Calculated properties

At the r²SCAN level, orthorhombic CrPt (Pmma, #51) (remark: not the ground state; doubtful) shows a ΔHf of -0.05 eV per atom.
At the SOGGA level, cubic Ba2LuRuO6 (Fm-3m, #225) (started as Fm-3m) shows a ΔHf of -2.53 eV per atom.
According to RPA@r2SCAN, beta-tin(II) sulfide (Cmcm, #63) has a ΔHf of -0.55 eV per atom. Experiment gives SnS (Pnma) a formation enthalpy of -102 kJ/mol, or -0.529 eV/atom.
According to HSE, AgInCdSiSe4 (I-4) has a ΔHf of -0.31 eV per atom.
According to HSE, D03 triiron silicide has a ΔHf of -0.11 eV per atom. Measurements on it find a formation enthalpy of -93.8 kJ/mol (298 K).
At the r²SCAN level, CaMg2CdSe4 (Fmmm) shows a ΔHf of -1.42 eV per atom.
At the r²SCAN level, K2NiF4-type C2S (I4/mmm, #139) shows a ΔHf of -3.21 eV per atom. As measured, Ca2SiO4 (β, P21/c) has a formation enthalpy of -538 kcal/mol, or -3.333 eV/atom (single crystal, 298 K).
According to PET-MAD-S 1.6 (machine-learned potential), rhombohedral La2GaTe (R-3m, #166) has a ΔHf of -1.16 eV per atom.
According to GGA-PBEsol, orthorhombic Pb2Hg3SeTe4 (Immm, #71) has a ΔHf of -0.18 eV per atom.
According to rev-vdW-DF2, trigonal TiMo3S2Se4Te2 (P3m1, #156) has a ΔHf of -0.69 eV per atom.
According to GGA-PBEsol, orthorhombic W5Sn (Cmmm, #65) has a ΔHf of 0.30 eV per atom.
At the revTPSS level, tetragonal Pb2CdSTe2 (I4/mmm, #139) (remark: doubtful: it includes the strain energy of another functional's geometry) shows a ΔHf of -0.33 eV per atom.
According to WC, rhombohedral Ga6PAs5 (R3, #146) (remark: doubtful: it includes the strain energy of another functional's geometry) has a ΔHf of -0.33 eV per atom.
At the r²SCAN level, In3Al3P2As4 (P3m1) shows a ΔHf of -0.49 eV per atom.
According to LDA, trigonal MgCuZn4O6 (P3, #143) (remark: doubtful: it includes the strain energy of another functional's geometry) has a ΔHf of -1.73 eV per atom.
At the HSE level, orthorhombic NaTlAu2I4 (I222, #23) shows a ΔHf of -0.66 eV per atom.
According to r²SCAN, rhombohedral TaTi3V6W2 (R-3m, #166) (R-3m order with 38% unlike pairs) has a ΔHf of 0.00 eV per atom.
At the HSE level, Fe4Cd3Ge (P4/mmm) (remark: doubtful: it relaxed to a cell whose proportions differ from the given one's by over 8%) shows a ΔHf of 0.20 eV per atom.
According to r²SCAN, rhombohedral FeCo2Ni2 (R3m, #160) (remark: doubtful: it includes the strain energy of another functional's geometry) has a ΔHf of 0.02 eV per atom.
At the BEEF-vdW level, rhombohedral Mg2Sn5S5Se2 (R3m, #160) (remark: doubtful: it includes the strain energy of another functional's geometry) shows a ΔHf of -0.69 eV per atom.
According to SevenNet-0 (machine-learned potential), hexagonal V4Al23 (P6_3/mmc, #194) has a ΔHf of -0.19 eV per atom.
According to LDA, trigonal ZrTaI6 (P-31m, #162) (remark: doubtful: it includes the strain energy of another functional's geometry) has a ΔHf of -1.03 eV per atom.
According to r2SCAN+rVV10, rhombohedral W2CoIrSi2 (R-3m, #166) has a ΔHf of 0.19 eV per atom.
At the MACE-MPA-0 (machine-learned potential) level, trigonal ZrSn2O6 (P-31m, #162) shows a ΔHf of -2.29 eV per atom.